monoclinic Rh10HfGe5 [Pm] by PET-OMAD-S (machine-learned potential) => compression modulus 197 GPa
FeAlSi [C2/m] by MACE-MPA-0 (machine-learned potential) => compression modulus 121 GPa
monoclinic Zr3PdSi3 [C2/m] by PET-OMat-S (machine-learned potential) => compression modulus 147 GPa
triclinic Al3B3N3P2As [P1] by PET-OMat-S (machine-learned potential) => compression modulus 136 GPa
trigonal PdNiIn2Bi [P3m1] by PET-OMat-S (machine-learned potential) => compression modulus 73 GPa
tetragonal AgCu2I4 [P-42m] by MACE-MPA-0 (machine-learned potential) => compression modulus 18 GPa
CsLi2I3 [P-4m2] by r²SCAN => compression modulus 14 GPa
orthorhombic NbIr2Co [Amm2] by r²SCAN => compression modulus 308 GPa
trigonal ScZrTaO6 [P-31c], in the ScTiTaO6 lattice by PBEsol => compression modulus 234 GPa
rhombohedral HgCoS2 [R-3m] by r²SCAN => compression modulus 69 GPa
orthorhombic YZn4Ga2 [Cmmm], under 5 GPa pressure by PBEsol => compression modulus 109 GPa
tetragonal K5CoSeO2 [P4/mmm] by MACE-MPA-0 (machine-learned potential) => compression modulus 20 GPa
rhombohedral V2WMn2 [R-3m] by PBEsol => compression modulus 264 GPa
Cs2Te5 [C2/m] by PET-OMAD-S (machine-learned potential) => compression modulus 17 GPa
TiIrGa [P63/mmc] by PBEsol => compression modulus 203 GPa
rhombohedral As4SeS2 [R-3m] by r²SCAN+rVV10 => compression modulus 38 GPa